An ordered monolayer of the thiol C12H26S (R-SH → RS* + H*, R = dodecyl, H* on a surface anion) on pristine GaN(101̄0) (coverage 4.06 molecules nm⁻², 2 per surface cell) was studied in r2SCAN+rVV10 on rev-vdW-DF2 geometries (remark: not checked against measurements), where its energy of reaction per attached molecule starting from the unfunctionalised substrate and the gas (negative if downhill) equals -3.88 eV. An ordered monolayer of the sulfonic acid C18H38O3S (R-SO3H → RSO3* + ½ H2, R = octadecyl) on pristine Cu(100) (coverage 5.26 molecules nm⁻², 2 per surface cell) was studied in optB88-vdW on rev-vdW-DF2 geometries (remark: not checked against measurements), where its energy of reaction per attached molecule starting from the unfunctionalised substrate and the gas (negative if downhill) equals -3.52 eV. Within BEEF-vdW on rev-vdW-DF2 geometries, an ordered monolayer of the phosphonic acid C2H7O3P (R-PO(OH)2 → RPO3H* + H*, R = ethyl, H* on a surface anion) on adsorbate-free anatase TiO₂(101) (coverage 2.58 molecules nm⁻², 1 per surface cell) (remark: not checked against measurements) is found to have an energy of reaction per attached molecule starting from the unfunctionalised substrate and the gas (negative if downhill) of -1.73 eV. Within rev-vdW-DF2, an ordered monolayer of the carboxylic acid C13H26O2 (R-COOH → RCOO* + ½ H2, R = dodecyl) on pristine Ru(0001) (coverage 3.97 molecules nm⁻², 1 per surface cell) (remark: not checked against measurements) is found to have an energy of reaction per attached molecule starting from the unfunctionalised substrate and the gas (negative if downhill) of -2.23 eV, a grafting energy per unit area from the vapour onto the ungrafted surface (negative = favourable) of -8.9 eV/nm² and a work function of the surface without the monolayer of 5.34 eV. Within r2SCAN+rVV10 on rev-vdW-DF2 geometries, an ordered monolayer of the sulfonic acid C4H10O3S (R-SO3H → RSO3* + ½ H2, R = butyl) on pristine Mo(110) (coverage 4.77 molecules nm⁻², 1 per surface cell) (remark: not checked against measurements) is found to have an energy of reaction per attached molecule starting from the unfunctionalised substrate and the gas (negative if downhill) of -3.02 eV and a work function of the surface without the monolayer of 4.76 eV. An ordered monolayer of the phosphonic acid C12H27O3P (R-PO(OH)2 → RPO3H* + H*, R = dodecyl, H* on a surface anion) on bare m-WO₃(001) surface (coverage 1.84 molecules nm⁻², 1 per surface cell) was studied in optB88-vdW on rev-vdW-DF2 geometries (remark: not checked against measurements; protons moved, so the layer isn't quite the equation's product), where its energy of reaction per attached molecule starting from the unfunctionalised substrate and the gas (negative if downhill) equals -3.33 eV. Within optB88-vdW on rev-vdW-DF2 geometries, an ordered monolayer of the thiol C11H25NS (R-SH → RS* + H*, R = 11-aminoundecyl, H* on a surface anion) on bare m-HfO₂(1̄11) surface (coverage 4.58 molecules nm⁻², 2 per surface cell) (remark: not checked against measurements; protons moved, so the layer isn't quite the equation's product) is found to have an energy of reaction per attached molecule starting from the unfunctionalised substrate and the gas (negative if downhill) of -2.58 eV. Within rev-vdW-DF2, an ordered monolayer of the carboxylic acid C13H23F3O2 (R-COOH → RCOO* + H*, R = 12,12,12-trifluorododecyl, H* on a surface anion) on bare α-Al2O3(0001) (2.56 molecules per nm², 1 per cell) (remark: not checked against measurements) is found to have an energy of reaction per attached molecule starting from the unfunctionalised substrate and the gas (negative if downhill) of -3.09 eV and a grafting energy per unit area from the vapour onto the ungrafted surface (negative = favourable) of -7.9 eV/nm². Within r2SCAN+rVV10 on rev-vdW-DF2 geometries, an ordered monolayer of the thiol C12H26S (R-SH → RS* + H*, R = dodecyl, H* on a surface anion) on pristine Cu₂O(111) (coverage 3.23 molecules nm⁻², 1 per surface cell) (remark: not checked against measurements; a non-stoichiometric surface may be more stable; includes a rearrangement of the surface) is found to have an energy of reaction per attached molecule starting from the unfunctionalised substrate and the gas (negative if downhill) of -2.76 eV. An ordered monolayer of the thiol C12H26S (R-SH → RS* + ½ H2, R = dodecyl) on bare TiN(100) (3.74 molecules per nm², 1 per cell) was studied in rev-vdW-DF2 (remark: not checked against measurements), where its energy of reaction per attached molecule starting from the unfunctionalised substrate and the gas (negative if downhill) equals -2.05 eV, its grafting energy per unit area from the vapour onto the ungrafted surface (negative = favourable) equals -7.6 eV/nm² and its work function of the surface without the monolayer equals 3.20 eV. An ordered monolayer of the silanetriol C12H25F3O3Si (O-H* + R-Si(OH)3 → O-Si(OH)2R* + H2O, R = 12,12,12-trifluorododecyl) on silanol-terminated (101) alpha-cristobalite SiO₂ with 4.9 Q³ Si-OH sites per nm² (coverage 4.9 molecules nm⁻², 2 per surface cell) was studied in r2SCAN+rVV10 on rev-vdW-DF2 geometries (remark: not checked against measurements; the silanes aren't cross-linked), where its energy of reaction per attached molecule starting from the unfunctionalised substrate and the gas (negative if downhill) equals -1.68 eV. An ordered monolayer of the carboxylic acid C13H26O2 (R-COOH → RCOO* + ½ H2, R = dodecyl) on pristine Au(111) (coverage 4.58 molecules nm⁻², 1 per surface cell) was studied in rev-vdW-DF2 (remark: not checked against measurements; without the herringbone reconstruction), where its energy of reaction per attached molecule starting from the unfunctionalised substrate and the gas (negative if downhill) equals -0.68 eV, its grafting energy per unit area from the vapour onto the ungrafted surface (negative = favourable) equals -3.1 eV/nm² and its work function of the surface without the monolayer equals 5.44 eV.